Lu₂S₃ (lutetium sulfide) (space group R3̄m, no. 166), ε_biax = -1% in the (0001) plane by HSE06+D3 => volume 25.1 Å³ per atom
RuAgCu2 (space group P2/m) by LDA => density of states within about 0.2 eV of the Fermi level 0.438 states/eV per atom, mean Fermi velocity 4.913 10⁵ m/s
Au1 Ba2 S6 Sc1 (space group Fm3̄m, no. 225) by r²SCAN => density of states within about 0.2 eV of the Fermi level 0.536 states/eV per atom
Co2 O3 Sr1 (space group Cmmm, no. 65) by LAK (remark: doubtful: it includes the strain energy of another functional's geometry) => formation energy -1.76 eV per atom